DFT results

Rb2NaNp3S8 (Pc) was studied in r2SCAN+rVV10, where its onset of opposite-spin states below the top of the valence band equals 0.76 eV and its absolute difference between majority- and minority-spin CBM energies equals 1.04 eV.
Within r2SCAN+U+rVV10, FrTiBr3 (C2/m) is found to have a single-crystal elastic constant C11 of 33.8 GPa, a single-crystal elastic constant C12 of 11.1 GPa, a single-crystal elastic constant C13 of 7.5 GPa, a single-crystal elastic constant C22 of 34.3 GPa, a single-crystal elastic constant C23 of 7.5 GPa and a single-crystal elastic constant C33 of 43.8 GPa.
Within DFT (r2SCAN), Mg4AuGa (P4/mmm) is found to have a cell volume per atom of 22.0 Å³/atom.
Tl2MgSnS4 (I-42m) was studied in r2SCAN+rVV10, where its mean Bader atomic volume of thallium equals 26.6 Å^3, its mean Bader atomic volume of magnesium equals 6.5 Å^3, its mean Bader atomic volume of tin equals 17.5 Å^3 and its mean Bader atomic volume of sulfur equals 30.5 Å^3.
Cu3(TeO3)2Br2 (C2/m) was studied in r2SCAN+rVV10, where its bandgap pressure coefficient αP equals 17.3 meV/GPa, its computed hydrostatic deformation potential of the gap (dE_g/dlnV) equals -0.40 eV, its computed slope of the minimum direct gap vs. ln(V/V0) equals -0.47 eV, its d ln μ/d ln V of the magnetic moment μ equals 0.07 and its inverse volume compressibility equals 23.1 GPa.
TlAcTiS4 (P2_1/m) was studied in r2SCAN+rVV10, where its mean net atomic charge of Tl from Bader analysis equals 0.68 e, its mean net atomic charge of Ac from Bader analysis equals 2.09 e, its mean net atomic charge of Ti from Bader analysis equals 1.76 e and its mean net atomic charge of S from Bader analysis equals -1.13 e.
K2AgMnCl5 (Cmc21) was studied in r2SCAN+U+rVV10, where its number of 3p electrons per chlorine atom in filled states equals 5.7 and its normalized first moment of the occupied Cl 3p projected density of states about the VBM equals -2.11 eV.
Within DFT (r2SCAN), Li2AgSnF8 (Cmmm) is found to have an energy above the convex hull of 53 meV atom⁻¹, an atomization energy per atom of 3.88 eV/atom, a density ρ of 4.44 g/cm3 and a formation energy with SOC of -2.520 eV/atom.
PrB2O4Cl (P-1) was studied in r2SCAN shifted to the HSE06 gap (remark: 4f levels left out), where its photon energy hν at the 1 per micron onset of direct absorption equals 6.85 eV, its computed absorption onset energy minus bandgap equals 0.25 eV, its photon energy hν at the 10 per micron onset of direct absorption equals 7.33 eV, its direct-transition absorption coefficient α(589 nm) equals 0.00 per μm and its η_max of an ideal 0.5 μm thick solar cell (direct transitions only) equals 0.0 %.
CsCdScO3 (Cmcm) was studied in r2SCAN shifted to the HSE06 gap, where its refractive index n along [100] at λ = 589 nm equals 1.97, its refractive index nb at 589 nm equals 2.01 and its index of refraction for c-polarized light (589 nm) equals 1.96.
Within DFT (r2SCAN), FeZnSb2 (P-3m1) is found to have a cell volume per atom of 20.7 Å³/atom.
Within DFT (r2SCAN), NaNiNpS3 (Cmcm) is found to have a Na-site Vzz of -0.28 ×10²¹ V/m², an EFG asymmetry parameter η at the Na site of 0.24, an absolute value of the nuclear quadrupole coupling constant of sodium of 0.713 MHz, a highest nuclear quadrupole resonance frequency of sodium of 0.360 MHz, a Ni-site Vzz of 2.98 ×10²¹ V/m² and an EFG asymmetry parameter η at the Ni site of 0.37.